Formula; Symmetry; System; Functional; Remark; Surface energy [J/m^2]
Co3PtNi2(0 0 1) surface; I4_1/amd, #141; film 21.0 angstroms in thickness; SOGGA; doubtful: it includes the strain energy of another functional's geometry; 2.99
KLaSSe(11-20) surface; R3m, #160; film 10.8 angstroms in thickness; PET-MAD-S 1.6 (machine-learned potential); -; 0.73
K2CdSbH; P21/m; (100) surface, 21.2 Å film; GGA-PBEsol; -; 0.16
Ba2Ir3O8; C2/m; (110) surface, 11.1 Å film; DFT-LDA; doubtful: it includes the strain energy of another functional's geometry; 1.08